amorphous 85.2In2O3·14.8MgO by r2SCAN+rVV10 (remark: a learned potential made the glass) -> density 6.71 g/cm³
amorphous 23.5Nb2O5·34.6TiO2·22.2WO3·19.8ZrO2 by r2SCAN+rVV10 (remark: a learned potential made the glass) -> density 4.672 g/cm³, Young's modulus 74.993 GPa, mean coordination of the cations 5.567, mean bond length 1.958 Å, formation energy -2.926 eV/atom
amorphous 64Al2O3·36Y2O3 by r2SCAN+rVV10 (remark: a learned potential made the glass) -> density 3.96 g/cm³
amorphous 33.3Bi2O3·66.7SiO2 by r2SCAN+rVV10 (remark: a learned potential made the glass) -> density 5.795 g/cm³, Young's modulus 55.312 GPa, mean coordination of the cations 4.574, mean bond length 1.994 Å, formation energy -2.234 eV/atom
a-Ge50As17Se33 by r2SCAN+rVV10 (remark: a learned potential made the glass) -> density 4.908 g/cm³, Young's modulus 38.881 GPa, mean coordination 3.183, mean bond length 2.481 Å, formation energy -0.030 eV/atom
amorphous Fe69B7P24 alloy by r²SCAN (remark: a learned potential made the glass) -> density 6.842 g/cm³, mean coordination 11.59, mean bond length 2.504 Å, formation energy -0.134 eV/atom
amorphous La53Hf23Zr17Si7 oxide by r2SCAN+rVV10 (remark: a learned potential made the glass) -> density 6.57 g/cm³
amorphous 46.5In2O3·42.5ZnO·11Ga2O3 by r2SCAN+rVV10 (remark: a learned potential made the glass) -> density 6.42 g/cm³
a-La0.6Zr0.4O1.576N0.083 by r2SCAN+rVV10 (remark: a learned potential made the glass) -> density 5.91 g/cm³
a-Ge13Sb5Se82 by r2SCAN+rVV10 (remark: a learned potential made the glass) -> density 4.36 g/cm³
amorphous 55GeO2·45SiO2 by r2SCAN+rVV10 (remark: a learned potential made the glass) -> density 2.956 g/cm³, Young's modulus 52.345 GPa, mean coordination of the cations 4.010, mean bond length 1.692 Å, formation energy -2.275 eV/atom
amorphous Co74Zr11Al10Si5 alloy by r²SCAN (remark: a learned potential made the glass) -> density 7.70 g/cm³
amorphous Zr58La25Hf17 oxide by r2SCAN+rVV10 (remark: a learned potential made the glass) -> density 6.25 g/cm³
a-Fe56B22P22 by r²SCAN (remark: a learned potential made the glass) -> density 6.323 g/cm³, mean coordination 10.535, mean bond length 2.385 Å, formation energy -0.054 eV/atom
a-Zn20Sn20O60 by r2SCAN+rVV10 (remark: a learned potential made the glass) -> density 6.34 g/cm³
amorphous Si63Sr37 oxide by r2SCAN+rVV10 (remark: a learned potential made the glass) -> density 3.323 g/cm³, Young's modulus 62.393 GPa, mean coordination of the cations 5.066, mean bond length 2.122 Å, formation energy -3.140 eV/atom
amorphous 40.8Al2O3·29.6MgO·29.6TiO2 by r2SCAN+rVV10 (remark: a learned potential made the glass) -> density 3.26 g/cm³
amorphous Si60Mg40 oxynitride with 44% N by r2SCAN+rVV10 (remark: a learned potential made the glass) -> density 2.831 g/cm³, Young's modulus 141.216 GPa, mean coordination of the cations 4.266, mean bond length 1.859 Å, formation energy -2.120 eV/atom
a-Si0.86Ca0.14O1.24N0.413 by r2SCAN+rVV10 (remark: a learned potential made the glass) -> density 2.54 g/cm³
amorphous 35.2Ta2O5·31TiO2·28.2GeO2·5.6Nb2O5 by r2SCAN+rVV10 (remark: a learned potential made the glass) -> density 5.80 g/cm³
amorphous 73.4SiO2·26.6Al2O3 by r2SCAN+rVV10 (remark: a learned potential made the glass) -> density 2.41 g/cm³
amorphous 68.6In2O3·21.9Ga2O3·9.5ZnO by r2SCAN+rVV10 (remark: a learned potential made the glass) -> density 6.457 g/cm³, Young's modulus 109.629 GPa, mean coordination of the cations 5.300, mean bond length 2.100 Å, formation energy -1.814 eV/atom
amorphous Fe84P16 by r²SCAN (remark: a learned potential made the glass) -> density 7.202 g/cm³, mean coordination 12.38, mean bond length 2.573 Å, formation energy -0.070 eV/atom